DFT results

When the AgAlSe₂(103) (I4̄2d)/CuGaTe₂(103) (I4̄2d) heterointerface is calculated with r²SCAN+rVV10 (remark: not checked against measurements), the valence offset (film less substrate) is -1.21 eV and the conduction offset (film less substrate) is -0.05 eV.
We ran r²SCAN with HSE06 band edges on V3Ir on Ga2AsSb(001) (remark: this method failed its lab check) and found that its electron barrier is 0.12 eV and its hole barrier is 0.30 eV.
When Pt3Sn(111) on SiO2(110) (rutile structure) is calculated with r²SCAN+rVV10, the spacing is 2.18 Å.
We ran r²SCAN+rVV10 on ScAl₃(110) (Pm3̄m) on top of MgAl₂O₄(110) (Fd3̄m) (remark: this method failed a lab check: work of separation) and found that its work of separation is 1.63 J/m².